First-principles data

## monoclinic Ni4GaGe3 [Cm]
r2SCAN meta-GGA results
absorption cross section per unit volume of a small sphere in water from 400 to 700 nm: 17 μm²/μm³
absorption cross section per unit volume of a small sphere in water from 700 to 1350 nm: 5.9 μm²/μm³

## tetragonal La2MgAu3Ga4 [P-4m2]
r2SCAN meta-GGA results
reflectivity at 450 nm: 50 %
reflectivity at 550 nm: 53 %
reflectivity at 633 nm: 54 %
reflectivity at 650 nm: 53 %

## monoclinic C6H4LiNO3 [C2/c]
r2SCAN+rVV10 results
effective mass of electrons: 3.30 m0

## tetragonal ordered W0.8Mo0.2Cr [P4/mmm]
r2SCAN meta-GGA results
remark: metallic, and in good metals electrons carry most of the heat
K/G: 2.03
longitudinal sound velocity v_L: 5.94 km s⁻¹
sound velocity v_T (shear mode): 3.24 km s⁻¹
Debye velocity: 3.61 km s⁻¹
Debye temperature θ_D: 450 K
theoretical minimum κ_L: 1.2 W/m-K

## tetragonal MnRh2Pt [P4/mmm]
r2SCAN meta-GGA results
density of states at the Fermi energy including spin-orbit interaction: 0.71 per eV per atom
cohesive energy with SOC: 5.07 eV per atom

## SrNiBi2 [P4/nmm]
r2SCAN+rVV10 results
D_calc: 8.63 g/cm^3

## orthorhombic Ba4MgGe2N6 [Fddd]
r2SCAN meta-GGA results
effective electron mass in the a direction: 0.41 m0
electron effective mass along c: 0.53 m0
electron effective mass along b: 0.77 m0

## hexagonal SrIrO3 [P63/mmc]
r2SCAN meta-GGA results
closest Ir–O contact distance: 2.02 Å
closest Sr–O contact distance: 2.77 Å